Within r2SCAN+D3(BJ)-ATM, a Zr dopant on a Ca site in brownmillerite dicalcium aluminate (site fraction 1/8) is found to have a M_tot per cell of 2 Bohr magnetons and a maximum spin magnetic moment on a single atom of 0.706 Bohr magnetons. Within PBEsol+SOC, a vanadium dopant on an Al site in rhombohedral perovskite AlBiO3 (V doping level: 25%) is found to have a M_tot per cell of 1.978 Bohr magnetons, a maximum spin magnetic moment on a single atom of 1.743 Bohr magnetons and a maximum absolute local orbital moment of 0.008 Bohr magnetons. Within vdW-DF-cx, Pt substituting for S in beta-SO3 (P21/c) (12.5% Pt) is found to have a M_tot per cell of 2.002 Bohr magnetons and a maximum spin magnetic moment on a single atom of 0.596 Bohr magnetons. Within SCAN+rVV10, an O dopant on a C site (site 3 of 8) in 24R-silicon carbide (R3m) (O doping level: 3.12%) is found to have a M_tot per cell of 0.000 Bohr magnetons and a maximum spin magnetic moment on a single atom of 0.000 Bohr magnetons. Within PBEsol, a neutral Li self-interstitial in F6LiRu (P312) (24 atoms per supercell) is found to have a M_tot per cell of 8 Bohr magnetons and a maximum spin magnetic moment on a single atom of 1.887 Bohr magnetons. Within SCAN, a neutral I self-interstitial in AlIO6Ra (P312) (27 atoms per supercell) (remark: doubtful: the cell's symmetry or starting geometry may have kept it from a lower structure) is found to have a M_tot per cell of 1 Bohr magnetons and a maximum spin magnetic moment on a single atom of 0.513 Bohr magnetons. Within PBEsol, Rh substituting for Mg in chalcopyrite MgSiAs2 (I-42d) (1 in 16) is found to have a M_tot per cell of 1 Bohr magnetons and a maximum spin magnetic moment on a single atom of 0.346 Bohr magnetons. A H dopant on an O site (3-fold site) in BaMnO8S2 (R-3) (site fraction 1/32) was studied in r2SCAN+rVV10, where its M_tot per cell equals 19 Bohr magnetons and its maximum spin magnetic moment on a single atom equals 4.449 Bohr magnetons.